{"formula": "herzenbergite (SnS)", "xc": "r²SCAN+rVV10", "Sn s-orbital contribution to the top of the valence band [%]": 40}